First-principles data

formula, symmetry, system, theory, remark, result
intermetallic Zr₅Ru₃, P4/mmm, -, WC, -, density of states within about 0.2 eV of the Fermi level 0.726 states/eV per atom
Nb₂Cu₄TlKS₈, Pm, under biaxial strain of +2% in the (100) plane, DFT (PBEsol), -, volume 23.3 Å³/atom
intermetallic ScTiAg₄, P4/mmm, -, hybrid DFT (HSE06), -, density of states within about 0.4 eV of the Fermi level 0.299 states/eV per atom; spin polarisation near the Fermi level 4.68 %; largest spin moment on one atom 0.919 μB
SnCdPAs, I2₁2₁2₁, under biaxial strain of -1% in the (100) plane, DFT (PBEsol), -, volume 26.2 Å³/atom
intermetallic SrMgZnAl₂, Imm2, -, DFT (PBEsol), without LO-TO splitting, highest zone-center phonon frequency 296 cm-1
Ga₂CaP₂O₇, R32, -, r2SCAN+D3(BJ), -, mean electronic relative permittivity 3.010; long-wavelength refractive index (mean over directions) 1.735; birefringence (extraordinary less ordinary index) -0.072
Ta2Pd, I4/mmm, -, EAM (force field), doubtful: it relaxed to a cell whose proportions differ from the given one's by over 8%; without LO-TO splitting, highest zone-center phonon frequency 140 cm-1
intermetallic Ta₄NiIr₇, C2/m, under biaxial strain of -2% in the (001) plane, r2SCAN+rVV10+SOC, -, volume 14.5 Å³/atom
Zr3S3Se2Te, P3m1, -1.6% biaxial strain in the (0001) plane, r2SCAN+D3(BJ)+SOC, -, volume 24.3 Å³/atom
potassium lithium oxide KLiO, P4/nmm, -, PET-OMat-S (machine-learned potential), -, shear modulus (Hill average) 25.69 GPa; Young's modulus (Hill average) 61.92 GPa; elastic constant C11 73.40 GPa; elastic constant C12 24.44 GPa; elastic constant C13 18.37 GPa; elastic constant C33 51.66 GPa
Ga₃InN₂As₂, P3m1, -, PET-OMat-S (machine-learned potential), -, elastic constant C44 25.45 GPa; Poisson's ratio (Hill average) 0.362; Vickers hardness (empirical estimate) 3.371 GPa; longitudinal speed of sound in a polycrystal 4.262 km/s; transverse speed of sound in a polycrystal 1.983 km/s; elastic Debye temperature 252.1 K
Sr2MgS3, P-3m1, -, DFT (r2SCAN), without LO-TO splitting, highest zone-center phonon frequency 316 cm-1